1. Al_In with added F near the a-HfO2/a-In2O3 interface, 0.3 Å into the amorphous In2O3 from interface 1: HISS (remark: one site in one model; the passivant doesn't stay bonded at the defect; its depth differs with its charge; the same calculation in HSE06 missed its lab check) (0/-1) charge transition level above the a-In2O3 VBM 1.45 eV